First-principles data

[TASK] interstitial O near the monoclinic HfO2(001)/amorphous SiO2 interface, 0.1 Å into the amorphous SiO2 from interface 2, bonded to 2 Si at charge 0, bonded to 2 Si at charge -2 (remark: one site in one model; one charge is only metastable; includes a wider rearrangement of the stack; the defect moves or rebonds away from this site; its depth differs with its charge; the same calculation in HSE06 missed its lab check): defect level (-1/-2) measured from the valence band edge of monoclinic HfO2 = -0.41 eV
[TASK on r2SCAN geometries] In2O3 (cubic, Ia-3) with a substitutional Si content of 4.8×10²⁰/cm³ (1.56% of In lattice sites), periodic array of neutral dopants, site beside 6 O, at the undoped r2SCAN lattice, site symmetry -3, no spin-orbit coupling (remark: the same calculation in HSE06 missed its lab check; another form is close in energy, and other methods may prefer it): calculated doping-induced change in the separation of the host-like conduction and valence band edges = -0.064 eV
[optB86b-vdW on r2SCAN geometries] NbC in Fm-3m, Hf migration by the vacancy mechanism, on Nb's site, paired with a vacancy of Nb (remark: not checked against measurements): solute–vacancy binding enthalpy at 0 K (positive when the pair is bound) = -0.04 eV
[LAK on r2SCAN geometries] amorphous Ga-Zn oxide (Ga:Zn = 2:1), O atom (bonded to 3 Ga at 1.85 to 1.95 Å), defect-free, quenched sample 5 (remark: such values missed their lab check; a learned potential made the glass): ¹⁷O quadrupole coupling constant (C_Q) = 5.48 MHz
[transition-state theory on PBEsol] isolated Ni adatom on Pd(100) (remark: the same calculation in r2SCAN+rVV10 missed its lab check on barriers; the prefactor is assumed, and may be tenfold off): rate constant kex(25 °C) per path for exchange with a surface atom = 11 s⁻¹, rate constant kex(100 °C) per path for exchange with a surface atom = 2300 s⁻¹, rate constant kex(250 °C) per path for exchange with a surface atom = 1e+06 s⁻¹, rate constant kex(400 °C) per path for exchange with a surface atom = 2.9e+07 s⁻¹
[r2SCAN meta-GGA] Mo in Im-3m, ordered substitutional alloy with Cr occupying 1/16 of the Mo sites, neutral Mo15Cr cell of symmetry Pm-3m, in tension along [100], other stresses relaxed (remark: run without spin, though a magnetic state lies lower at the highest stress): transverse strain perpendicular to the loading direction and to [010] at 12.5% tensile strain = -3.3 %, transverse strain perpendicular to the loading direction and to [010] at 13.8% tensile strain = -3.8 %, transverse strain perpendicular to the loading direction and to [010] at 15% tensile strain = -4.3 %
[r2SCAN meta-GGA] amorphous In-Ga-Zn oxide (In:Ga:Zn = 1:1:2), 12 O atoms (those within 4 Å of the defect) at an O vacancy holding one H (charge -1; as H on metal; the missing O was bonded to 1 In, 1 Ga and 2 Zn; nearest metals In at 2.0 Å, Zn at 2.0 Å, Zn at 2.1 Å, Ga at 2.2 Å and Zn at 3.4 Å) (remark: not checked against measurements; a learned potential made the glass; metals trap two of the electrons, and in HSE06 such forms are almost never as stable as charge +1; without the cell's charged background, about 0.2 eV higher per unit of positive charge): mean O 1s binding energy shift in the initial-state approximation, relative to the same atoms without the defect = -0.15 eV
[r2SCAN with a full core hole] amorphous In-Zn-O with In:Zn = 1:2, hydroxyl's O at interstitial H (charge +1) (remark: such values missed their lab check; a learned potential made the glass; some sites aren't minima in HSE06; some sites include a lasting rearrangement of the glass): centre of gravity of the oxygen K-edge absorption spectrum over 528–548 eV, with 1 eV broadening and calibration to the measured peak of ZnO, averaged across the 3 sites with 2 In as bonded neighbours = 539.28 eV, center of gravity of the O K-edge absorption between 528 and 548 eV, averaged over the 6 sites with 2 In and 1 Zn nearest neighbors (1 eV broadening, calibrated against the experimental ZnO peak) = 539.51 eV, center of gravity of the O K-edge absorption between 528 and 548 eV, averaged over the 9 sites with 1 In and 2 Zn nearest neighbors (1 eV broadening, calibrated against the experimental ZnO peak) = 539.30 eV, centre of gravity of the oxygen K-edge absorption spectrum over 528–548 eV, with 1 eV broadening and calibration to the measured peak of ZnO, averaged across the 6 sites with 3 Zn as bonded neighbours = 539.80 eV, O K-edge XAS onset shift vs. the same atom without the defect (mean of 27 sites) = 1.75 eV, shift in the O K-edge onset energy relative to the same atom in the defect-free structure, lowest value among 27 sites = 1.11 eV
[PBE0-D3(BJ)//ωB97X-D3(BJ)] gas-phase reaction Al(CH3CH(CH3)O)(CH3)2 + SiF(OSiH3)3 → Al(CH3CH(CH3)O)(CH3)F + Si(CH3)(OSiH3)3, second reactant: a molecular model of a fluoride; surface modeled: silica (remark: not checked against measurements; a lower saddle may exist): enthalpy of the singlet transition state relative to the separated reactants at 298 K = 39.6 kJ mol⁻¹
[r2SCAN+rVV10] SiOₓ glass (x = 1.5, simulated as Si44O66), reaction Si-O + HCl → Si-Cl + H-O of one molecule with one Si-O bond, at one 1.63 Å bond picked as typical, with the attacked Si bonded to 4 O, and the leaving O to 2 Si at an angle of 156° to the bond (remark: the glass is a bond-switching model): zero-point energy correction to the pre-reaction complex energy (relative to the free gas and the empty glass) = 0.07 eV, zero-point energy (ZPE) contribution to the transition state energy, referenced to the isolated molecule and the empty glass = 0.12 eV, ZPE correction to the reaction energy (from the gas-phase molecule and pristine glass) = 0.14 eV
[optB88-vdW//rev-vdW-DF2] TiBr4 adsorbed on Al-terminated γ-TiAl(110) precovered with 8.8 CH3 per nm², 1.37 nm² cell (remark: the same calculation in rev-vdW-DF2 missed its lab check on clean surfaces; the surface itself rearranges; the layer rearranges into a lower form than its reference; the search may have missed a lower arrangement of the layer; may include a further rebuilding of the surface; the layer is metastable; it binds differently on the clean surface): ΔE_ads relative to the clean surface (positive = weaker adsorption) = 1.59 eV
[HSE06 on r2SCAN geometries] amorphous In-Zn-O with In:Zn = 1:5, Zn atom (bonded to 5 O; 3.48 Å from the defect) at interstitial H (charge +1; as a hydroxyl; nearest metals Zn at 2.4 Å, Zn at 2.4 Å, Zn at 2.5 Å, In at 2.7 Å and Zn at 2.7 Å) (remark: such values missed their lab check; a learned potential made the glass): C_Q(⁶⁷Zn) = -17.2 MHz
[HSE06 hybrid DFT] α-Al2O3 in R-3c, Hf–Hf defect pair (Hf_Al–Hf_Al), charge +1, spin 1/2, about D3 symmetry, nucleus: O with 4 Al at 1.87 to 1.98 Å, 3.59 Å from the atom with the most spin, mean of 3 alike: ¹⁷O A-tensor eigenvalue of smallest magnitude = -0.91 MHz, principal component of A(¹⁷O) with the second-largest magnitude = -0.96 MHz, oxygen-17 hyperfine interaction tensor eigenvalue farthest from zero = -1.56 MHz, core contribution to the ¹⁷O Fermi contact term = -0.06 MHz
[harmonic transition-state theory on rev-vdW-DF2] reaction Ru(CH3)Cp(CO)2* + O* → Ru(cyclo[CCHCHCHCH])(CH3)(CO)2* + OH* on Ru(0001) precovered with 10.1 O per nm², 1.59 nm² cell (remark: this method missed its lab check on clean surfaces' barriers; may be too fast, as any rise to the separated fragments isn't counted): log10 of the forward rate constant in site⁻¹ s⁻¹ at 200 °C and unit coverages = 2.3, log10 of the forward rate constant in site⁻¹ s⁻¹ at 300 °C and unit coverages = 4.6, log10 of the forward rate constant in site⁻¹ s⁻¹ at 400 °C and unit coverages = 6.2
[G0W0@ωB97X-D3(BJ)//ωB97X-D3(BJ)] gaseous SbS, name: antimony monosulfide (remark: not checked against measurements): IE of occupied level 1, numbered from the top with degenerate levels merged = 7.6 eV, IE of occupied level 2, numbered from the top with degenerate levels merged = 9.8 eV, IE of occupied level 3, numbered from the top with degenerate levels merged = 10.3 eV, IE of occupied level 4, numbered from the top with degenerate levels merged = 10.7 eV, IE of occupied level 5, numbered from the top with degenerate levels merged = 11.1 eV, IE of occupied level 6, numbered from the top with degenerate levels merged = 15.7 eV
[r2SCAN meta-GGA] nickel silicide Ni2Si in Pnma, B_i migration, at the highest saddle for diffusion along [010], B next to 4 Ni and 2 Si: Bader charge on B = -1.01 e, QTAIM atomic basin volume of B = 8.7 Å³